Calculated properties

diamond cubic silicon (space group No. 227), interstitial vanadium, charge +1, spin 2, about D2d symmetry, nucleus: Si with 4 Si at 2.35 to 2.42 Å and 1 V at 2.75 Å, 2.75 Å from the atom with the most spin, mean of 2 alike / r2SCAN on HSE06 geometries (remark: the ground state is unsure) / site spin magnetisation (Voronoi-cell integration): 0.082 electrons